Calculated properties

monoclinic ZrO2, point defect Li_{Zr}, charge -2, spin 1/2, about C1 symmetry, nucleus: O with 2 Zr at 1.96 to 1.99 Å and 1 Li at 2.15 Å, 2.82 Å from the atom with the most spin | r2SCAN on HSE06 geometries (remark: this charge is never the stable one; in a test radical the isotropic part was over 25% off the all-electron value) | isotropic ¹⁷O hyperfine constant A_iso -5.21 MHz | electron–nuclear dipolar coupling constant T for ¹⁷O (A∥ = A_iso + 2T) -5.17 MHz
monoclinic HfO2, (Sc_{Hf}–Si_{Hf}) defect complex, charge -2, spin 1/2, about C1 symmetry, nucleus: O with 1 Si at 1.66 Å, 1 Hf at 2.07 Å and 1 Sc at 2.19 Å, 1.66 Å from the atom with the most spin | r2SCAN on HSE06 geometries (remark: in a test radical the isotropic part was over 25% off the all-electron value) | isotropic ¹⁷O hyperfine constant A_iso -51.7 MHz | electron–nuclear dipolar coupling constant T for ¹⁷O (A∥ = A_iso + 2T) -9.22 MHz
rutile GeO2, (Al_{Ge}–Al_{Ge}) defect complex, charge 0, spin 1, about Cs symmetry, nucleus: O with 1 Al at 1.98 Å and 2 Ge at 1.98 to 2.04 Å, 2.86 Å from the atom with the most spin | r2SCAN on HSE06 geometries (remark: in a test radical the isotropic part was over 25% off the all-electron value) | isotropic ¹⁷O hyperfine constant A_iso -32.7 MHz | electron–nuclear dipolar coupling constant T for ¹⁷O (A∥ = A_iso + 2T) -41.9 MHz
HfZrO4 (space group #7), (Al_{Hf}–Ti_{Hf}) defect complex, polar orthorhombic phase, Hf and Zr in alternate (001) planes, charge 0, spin 1/2, about C1 symmetry, nucleus: O with 1 Ti at 1.84 Å, 1 Zr at 2.26 Å and 1 Hf at 2.37 Å, 2.77 Å from the atom with the most spin | HSE06 hybrid DFT (remark: a lower, rearranged state exists) | isotropic ¹⁷O hyperfine constant A_iso -7.06 MHz | electron–nuclear dipolar coupling constant T for ¹⁷O (A∥ = A_iso + 2T) -5.73 MHz | ¹⁷O quadrupole coupling constant 1.91 MHz | η 0.32 | ∫(ρ↑ − ρ↓) dV over the atom's Voronoi cell 0.033 electrons | integrated s spin density inside the atomic PAW sphere 0.001 electrons
anatase TiO2 (space group #141), vanadium on the Ti site, charge -1, spin 1, about C2v symmetry, nucleus: O with 2 Ti at 1.88 to 1.89 Å and 1 V at 2.07 Å, 2.07 Å from the atom with the most spin | HSE06 hybrid DFT | isotropic ¹⁷O hyperfine constant A_iso 1.34 MHz | electron–nuclear dipolar coupling constant T for ¹⁷O (A∥ = A_iso + 2T) -1.38 MHz | ¹⁷O quadrupole coupling constant 1.71 MHz | η 0.59 | ∫(ρ↑ − ρ↓) dV over the atom's Voronoi cell 0.014 electrons | l = 1 component of the spin population in the atom's PAW sphere -0.002 electrons
alpha-Al2O3 (space group #167), (Ca_{Al}–Cu_{i}) defect complex, charge +2, spin 1, about C1 symmetry, nucleus: O with 1 Cu at 1.87 Å, 3 Al at 1.88 to 2.10 Å and 1 Ca at 2.33 Å, 1.87 Å from the atom with the most spin | r2SCAN on HSE06 geometries (remark: in a test radical the isotropic part was over 25% off the all-electron value) | isotropic ¹⁷O hyperfine constant A_iso -22.2 MHz | electron–nuclear dipolar coupling constant T for ¹⁷O (A∥ = A_iso + 2T) -17.7 MHz
cubic Y2O3 (space group #206), point defect Sb_{Y}, charge +1, spin 1/2, on the Y site with 6 O at a mean 2.28 Å, about C3 symmetry, nucleus: O with 1 Sb at 2.22 Å and 3 Y at 2.29 to 2.35 Å, 2.22 Å from the atom with the most spin, mean of 3 alike | PBEsol on HSE06 geometries (remark: this charge is never the stable one) | isotropic ¹⁷O hyperfine constant A_iso -62.4 MHz | electron–nuclear dipolar coupling constant T for ¹⁷O (A∥ = A_iso + 2T) -15.2 MHz | ¹⁷O quadrupole coupling constant -3.88 MHz | ∫(ρ↑ − ρ↓) dV over the atom's Voronoi cell 0.112 electrons
α-quartz SiO2 (space group P3221), Al on Si's site next to Hf on Si's site, charge 0, spin 1/2, about C1 symmetry, nucleus: O with 2 Si at 1.61 to 1.62 Å, 4.75 Å from the atom with the most spin | DD-PBE0 on HSE06 geometries (remark: HSE06, which gave the structure, may spread the hole too far) | isotropic ¹⁷O hyperfine constant A_iso -0.60 MHz | electron–nuclear dipolar coupling constant T for ¹⁷O (A∥ = A_iso + 2T) -2.34 MHz | ¹⁷O quadrupole coupling constant -5.32 MHz | ∫(ρ↑ − ρ↓) dV over the atom's Voronoi cell 0.011 electrons